Calculated properties

formula & symmetry & case & method & remark & result \\
\hline
H-passivated Ge(111) (one H per top Ge atom) in which 4.8 H/nm² have been swapped for F & - & reaction H(surface) + HF(g) → F(surface) + H2(g), 1.25 nm² cell & rev-vdW-DF2//r2SCAN+rVV10 & r2SCAN+rVV10 missed its lab check on metals & mean reaction energy (from zero up to this coverage) -0.35 eV; mean reaction energy (from 2.4 per nm² up to this coverage) -0.29 eV \\
amorphous Ga-Zn mixed oxide with a molar Ga-to-Zn ratio of 1:1 & - & O atom (bonded to 2 Ga and 2 Zn; to 2 Ga and 1 Zn without the defect; 3.09 Å from the defect) at interstitial H (charge -1; as a hydroxyl; nearest metals Ga at 2.5 Å, Ga at 2.6 Å, Zn at 2.6 Å, Zn at 2.9 Å and Zn at 3.4 Å) & r2SCAN & such values missed their lab check; a learned potential made the glass; metals trap two of the electrons; includes a lasting rearrangement of the glass & quadrupole coupling C_Q of ¹⁷O 1.58 MHz; field-gradient asymmetry η 0.71 \\
monoclinic Ga$_{2}$O$_{3}$ & - & Se replacing O, on the O site with 3 Ga neighbours at a mean 1.91 Å, net spin 1 μB at charge +3 and 0 μB at charge +2 & HSE06 & one charge is never the lowest (negative U) & mass-weighted displacement ΔQ between the charge states (+3/+2) 3.40 amu^½ Å; largest displacement of an atom between the charge states (+3/+2) 0.22 Å \\
SiO$_{2}$ (amorphous, Si:OH = 6:1, model formula Si$_{36}$O$_{75}$H$_{6}$) & - & reaction Si-OH + H2S → Si-SH + H2O of one molecule with one Si-OH bond, at one 1.61 Å bond picked as typical, with the attacked Si bonded to 4 O, and the leaving O to 1 H and 1 Si at an angle of 117° to the bond & r2SCAN on r2SCAN+rVV10 geometries & the same calculation in r2SCAN+rVV10 missed its lab check on reaction energies; the glass is a bond-switching model & reaction energy (from the free gas and the empty glass, with the by-product removed to the gas, negative if favourable) 0.92 eV \\
V_O carrying 2 extra H atoms near the Al$_{2}$O$_{3}$/GaN(0001) heterointerface & - & 1.1 Å into the amorphous Al2O3 from interface 1, the Ga face, (0001), of GaN against Al2O3 & HISS & one site in one model; includes a wider rearrangement of the stack; not checked against measurements & binding energy (positive if bound) relative to 2 free H atoms (charge +1 before and after) 4.17 eV \\
reactant-side complex on the gas-phase abstraction pathway from Ti(CH$_{3}$)Cl$_{3}$ + Cl to Ti(CH$_{2}$)Cl$_{3}$ + HCl & - & doublet & PW6B95-D3(BJ)//ωB97X-D3(BJ) & not checked against measurements & enthalpy at 298 K relative to the separated reactants -52.8 kJ/mol \\
ordered GeSe$_{0.25}$S$_{0.75}$ & P$\bar{1}$ & Zr replacing Ge, an ordered alloy, on the 2i site with 2 S + 1 Se neighbours at a mean 2.48 Å & DD-RSH-CAM & - & distance from the Zr atom to its nearest neighbour, S (charge +2) 2.56 Å; displacement of the Zr atom from the lattice site (charge +2) 0.45 Å; distance from the Zr atom to its nearest neighbour, S (charge +1) 2.59 Å; displacement of the Zr atom from the lattice site (charge +1) 0.39 Å; distance from the Zr atom to its nearest neighbour, S (charge 0) 2.57 Å; displacement of the Zr atom from the lattice site (charge 0) 0.45 Å \\
amorphous In-Ga mixed oxide with a molar In-to-Ga ratio of 2:1 & - & Ga atom (bonded to 5 O; 3.98 Å from the defect) at an O vacancy (charge +2; the missing O was bonded to 4 In; nearest metals In at 2.2 Å, In at 2.3 Å, In at 2.3 Å, In at 2.5 Å and In at 3.6 Å) & HSE06 on r2SCAN geometries & such values missed their lab check; a learned potential made the glass & quadrupole coupling C_Q of ⁷¹Ga 9.7 MHz \\
gaseous GaMe2(OEt) & - & name: ethoxodimethylgallium & G0W0@ωB97X-D3(BJ)//ωB97X-D3(BJ) & not checked against measurements & binding energy of occupied level 8 (counted from the highest, with levels of like energy grouped) 15.4 eV; binding energy of occupied level 9 (counted from the highest, with levels of like energy grouped) 16.2 eV; binding energy of occupied level 10 (counted from the highest, with levels of like energy grouped) 19.9 eV; binding energy of occupied level 11 (counted from the highest, with levels of like energy grouped) 22.0 eV; binding energy of occupied level 12 (counted from the highest, with levels of like energy grouped) 22.2 eV; binding energy of occupied level 13 (counted from the highest, with levels of like energy grouped) 23.6 eV \\
4H-SiC & - & pair made of a C vacancy defect and vanadium replacing Si, 4H polytype, charge -2, spin 1/2, on the hexagonal site of C and the quasi-cubic site of Si, about Cs symmetry, nucleus: Si with 4 C at 1.85 to 1.90 Å, 2.99 Å from the atom with the most spin, mean of 2 alike & DD-PBE0 on HSE06 geometries & the isotropic part lacks core polarization & isotropic ²⁹Si hyperfine coupling a -23.2 MHz; axial ²⁹Si hyperfine coupling b (A∥ = a + 2b) -0.86 MHz \\
bare hexagonal La2O3(0001) & - & surface O atom (bonded to H and 3 La; donating an H bond to Cl; 0.4 Å above the adsorbate-free surface's top heavy atom) beside reacted HCl (split into Cl (on La) and H (on O)), coverage 0.83 per nm² & r2SCAN ΔSCF on r2SCAN+rVV10 geometries & its lab check passed, but had no case like this; the substrate's O line converged slowly; other products may be lower; a little less sure, as it converged slowly & core-level O 1s binding-energy shift (relative to the substrate's own line) 2.54 eV; final-state (screening) part of the O 1s shift (relative to the substrate's own line) 1.28 eV \\
zinc-blende Si$_{0.5}$Ge$_{0.5}$ & F$\bar{4}$3m & vacancy-Ga pair (Vac$_{\mathrm{Ge}}$–Ga$_{\mathrm{Si}}$), an ordered alloy, net spin 0 μB at charge +1 and 1 μB at charge 0 & r2SCAN & the same atoms are lower as another defect; one charge would lose its carrier to a band; such barriers missed their lab check, and real ones can be far lower & Marcus capture barrier (electron capture at charge +1) 2.18 eV; classical capture barrier from the configuration-coordinate curves (hole capture at charge 0) 0.04 eV; Marcus capture barrier (hole capture at charge 0) 0.04 eV \\
solution-phase equilibrium [Y(C$_{4}$H$_{4}$O$_{6}$)(H$_{2}$O)$_{5}$]⁺ ⇄ [Y(C$_{4}$H$_{3}$O$_{6}$)(H$_{2}$O)$_{5}$] + H⁺ (solvent: water) & - & ligand, in any protonation state: L-tartrate & PBE0-D3(BJ)/SMD//B3LYP-D4 with 12 explicit outer waters & the same calculation in ωB97M-V/SMD missed its lab check; the method's mean absolute error on like measurements is 2.2 log units & pKa at 25 °C 6.6 \\
a-SiO$_{2}$ with an areal Si-CH$_{3}$ density of 4.1 per nm² & - & one impact of a neutral 25 eV Ar atom, incident along the normal, on a line that passes 0.98 Å from H 1.2 Å above the top and 1.54 Å from H 1.4 Å above the top, slab at 0 K & r2SCAN molecular dynamics & the total energy wasn't well conserved; one trajectory, not a mean; a learned potential made the glass & greatest recoil energy of any of the slab's O atoms 0.72 eV; greatest recoil energy of any of the slab's Si atoms 1.88 eV; greatest recoil energy of any of the slab's C atoms 4.09 eV; greatest recoil energy of any of the slab's H atoms 0.68 eV \\
interstitial Y in fluorinated silica glass (SiOF) containing 7% F & - & charge +2, Fermi level at mid-gap, mean over cells' lowest sites & r2SCAN & not checked against measurements; the glass is a bond-switching model & solution energy (against bulk Y) 0.11 eV; solution energy (against a free Y atom) -4.00 eV \\
amorphous Ga-Zn mixed oxide with a molar Ga-to-Zn ratio of 5:1 & - & O atom (bonded to 2 Ga and 1 Zn; 1.72 Å from the defect) at an O vacancy holding two H (charge +2; as one H on metal and a hydroxyl; the missing O was bonded to 3 Ga; nearest metals Ga at 1.9 Å, Ga at 2.0 Å, Ga at 2.1 Å, Zn at 3.0 Å and Ga at 3.1 Å) & LAK on r2SCAN geometries & such values missed their lab check; a learned potential made the glass & quadrupole coupling C_Q of ¹⁷O 4.08 MHz \\
reaction TiCpCl3* → TiCl3* + (Cp)* on Si-terminated C54-TiSi2(111) precovered with 3.7 N(CH3)2 per nm² & - & 1.36 nm² cell & RPBE//rev-vdW-DF2 & the surface itself rearranges; the layer rearranges into a higher form than its reference, and a lower one may exist; a lower path may have been missed; only an estimate, as no saddle converged & energy of the transition state relative to the gas-phase reactant 4.29 eV \\
post-reaction complex for the gas-phase ligand metathesis MoO(CH$_{3}$)$_{3}$Cl + Al(CH$_{3}$)$_{3}$ → MoO(CH$_{3}$)$_{4}$ + Al(CH$_{3}$)$_{2}$Cl & - & singlet & ωB97X-V & - & O-Al distance (additional bond between the two reactants) 1.88 Å; O-Al Mayer bond order (additional bond between the two reactants) 0.59; total Hirshfeld charge on the first reactant's atoms 0.04 e \\
decomposition of adsorbed BH$_{2}$N(C(CH$_{3}$)(NCH$_{3}$))(CH$_{3}$) to adsorbed BHN(C(CH$_{3}$)(NCH$_{3}$))(CH$_{3}$) and adsorbed H over Rh(111) & - & - & RPBE//rev-vdW-DF2 & a lower, chelated state may have been missed; the top lies below the separated reactants or products & activation barrier from the adsorbed reactant -0.09 eV \\
clean Ir(111) surface & - & reacted SiH2(NMe2)2 (split into C4H12N2Si (on Ir) and 2 × H (on Ir)), coverage 0.98 per nm² & r2SCAN on r2SCAN+rVV10 geometries & other products may be lower & work function with the adsorbate 4.10 eV \\
ligand-exchange pathway from CrO$_{2}$Cl$_{2}$ + AlH(CH$_{3}$)$_{2}$ to CrH(O)$_{2}$Cl + Al(CH$_{3}$)$_{2}$Cl in the gas phase & - & - & PW6B95-D3(BJ) on a saddle from the learned potential OrbMol-v2 & not checked against measurements; DFT didn't confirm this saddle & transition-state electronic energy relative to the separated reactants (singlet path, step 2 of 2) -104.8 kJ/mol \\
monoclinic (P21/c) ZrO2 with C on 1.56% of the anion sites and compensating vacancies on 1.56% of the O sites & - & stress-free, Zr32CO62 cell & LDA & not checked against measurements & mean optical permittivity 5.43 \\
NiGe & Pnma & cleavage along the (001) plane, MnP-type structure, axes b < a < c, cut between atomic planes 1.00 Å apart, with Ge outermost on both sides, reconstructed in a cell of 5.31 × 6.91 Å & PBEsol on rescaled r2SCAN geometries & not checked against measurements & relaxed work of separation (both faces together, for the lowest structure found in r2SCAN) 3.20 J/m² \\
amorphous In-Zn mixed oxide with a molar In-to-Zn ratio of 1:2 & - & In atom (bonded to 5 O; 3.64 Å from the defect) at interstitial H (charge +1; as a hydroxyl; nearest metals Zn at 2.3 Å, Zn at 2.4 Å, In at 2.5 Å, Zn at 2.5 Å and Zn at 2.6 Å) & LAK on r2SCAN geometries & such values missed their lab check, which had only other elements; a learned potential made the glass & quadrupole coupling C_Q of ¹¹⁵In 114 MHz \\
MoP & P-6m2 & Os migration by the vacancy mechanism, on Mo's site, paired with a vacancy of Mo, rich limits set by the pure elements or spontaneous vacancies, ignoring other compounds & RPBE on r2SCAN geometries & the same calculation in r2SCAN missed its lab check; a structure wasn't relaxed in its final electronic state; diffusion in real samples may be far faster & activation energy of diffusion with equilibrium vacancies (Mo-rich) 5.66 eV; activation energy of diffusion with equilibrium vacancies (P-rich) 4.41 eV \\
layered hexagonal (held flat) GaN with Mg on 12.5% of the cation sites and W on 4.17% of the cation sites & - & stress-free, one quasi-random Ga40Mg6W2N48 cell & r2SCAN+rVV10 & not checked against measurements & energy relative to the wurtzite phase 333.7 meV per formula unit \\
gaseous Sc(vinyl)Cl2 & - & name: dichloro(vinyl)scandium & binary-encounter-Bethe (BEB) theory on G0W0 levels//ωB97X-D3(BJ) & not checked against measurements & total electron-impact ionization cross section at 100 eV 15.0 Å²; total electron-impact ionization cross section at 200 eV 11.6 Å²; total electron-impact ionization cross section at 500 eV 6.73 Å²; total electron-impact ionization cross section at 1000 eV 4.05 Å² \\
cyclo[C(CH$_{3}$)(NCH$_{3}$)N(CH$_{3}$)Si] adsorbed on Ni/Si-terminated NiSi(010) (axes b < a < c) & - & - & rev-vdW-DF2 & a bond is so stretched that an adsorbate may be little more than its pieces; some starts fell apart, so it may be short-lived & net Bader charge on the adsorbate -0.90 e; work function change on adsorption (one adsorbate per 1.16 nm²) -0.82 eV; highest harmonic wavenumber of the adsorbate 3019 cm-1 \\
ordered Mg$_{0.75}$Cd$_{0.25}$Te & P$\bar{4}$3m & Br replacing Te, an ordered alloy & DD-RSH-CAM & spin-orbit coupling matters here, and is left out; this method missed its lab check & transition level above valence band (+1/-1) 2.83 eV; transition level below conduction band (+1/-1) 0.53 eV \\
reaction Si2H6* → 2 SiH3* on Si-terminated tetragonal MoSi2(112) precovered with 4.0 N(CH3)2 per nm² & - & 1.24 nm² cell & r2SCAN+rVV10//rev-vdW-DF2 & the same calculation in rev-vdW-DF2 missed its lab check on clean surfaces' barriers; the barrier may be too high, as the path starts above the reactants' lowest state & activation barrier from the adsorbed reactant 1.31 eV; energy of the transition state relative to the gas-phase reactant 0.95 eV; energy of the transition state less that on the clean surface, both relative to the gas 0.81 eV \\
ZrF$_{4}$ (β polymorph), (100) surface & - & ligand transfer F* + AlCl(CH3)2 → CH3* + AlFCl(CH3), which hands CH3 to a top Zr atom (originally bonded to 6 F; already with 1 CH3 in place of as many F), 1.54 nm² cell & ωB97M-V//r2SCAN+rVV10 & not checked against measurements & adsorption energy before reaction (negative if bound) -1.73 eV; reaction energy (from the separated reactants to the adsorbed products, before desorption) -0.88 eV; reaction energy (from the separated reactants to the separated products, in the surface's lowest form found) 0.58 eV \\
amorphous InGaZnO4 & - & H atom (neighbours Zn at 1.58 Å (which has 4 O), Zn at 1.90 Å (4 O); nearest O at 2.32 and 2.70 Å) at an O vacancy with one H 2.7 Å away (charge -1; as H on metal; the missing O was bonded to 1 In and 3 Zn; the metals nearest to the vacant site are In at 1.4 Å, Zn at 2.2 Å, Zn at 2.4 Å, Zn at 3.0 Å and In at 3.2 Å) & LAK on r2SCAN geometries & such values missed their lab check, which had only other elements; a learned potential made the glass; metals trap two of the electrons, and in HSE06 such forms are almost never as stable as charge +1; includes a lasting rearrangement of the glass & quadrupole coupling C_Q of ²H 0.078 MHz; field-gradient asymmetry η 0.13 \\